{"compound": "Zr6NiAl2", "space_group": "P-62m", "method": "r2SCAN", "elastic constant (C11) [GPa]": 192, "elastic constant (C12) [GPa]": 77.3, "elastic constant (C13) [GPa]": 66.2, "elastic constant (C33) [GPa]": 181, "elastic constant (C44) [GPa]": 52.3}
{"compound": "Cs3PrSm2Se6", "space_group": "C2/m", "method": "r²SCAN+rVV10 shifted to the HSE06 gap", "remark": "4f levels left out", "onset of direct absorption at 1 per μm [eV]": 3.13, "computed onset above band gap [eV]": 0.57, "onset of direct absorption at 10 per μm [eV]": 3.24, "direct absorption at 589 nm [per μm]": 0.00, "efficiency of an ideal solar cell 0.5 μm thick by direct absorption [%]": 2.7}
{"compound": "Tl4ScPu3S8", "space_group": "R-3m", "method": "r²SCAN+rVV10", "sizes of spin moments (with spin-orbit coupling, Pu) [μB]": 4.51}
{"compound": "Mn3Co", "space_group": "Cmcm", "method": "r2SCAN", "wavelength (dip in reflectance) [nm]": 740, "reflectance (dip in reflectance) [%]": 52}
{"compound": "Hf6Ru5Ir", "space_group": "Immm", "method": "r2SCAN", "volume [Å³ per atom]": 16.9}
{"compound": "DyAgSe2", "space_group": "P212121", "method": "r2SCAN", "hole mass (along b) [m_e]": 0.47, "hole mass (along c) [m_e]": 0.60, "hole mass (along a) [m_e]": 0.84}
{"compound": "Ba2Mg4In3Ga", "space_group": "P-4m2", "method": "r2SCAN", "interband ε2 (0.5 eV)": 53, "interband ε2 (0.75 eV)": 40, "interband ε2 (1 eV)": 24, "interband ε2 (1.25 eV)": 12, "interband ε2 (1.5 eV)": 9.0, "interband ε2 (2 eV)": 13}
{"compound": "Ti4CuAuN2", "space_group": "P-6m2", "method": "r2SCAN", "states at Fermi level with spin-orbit coupling [per eV per atom]": 0.35}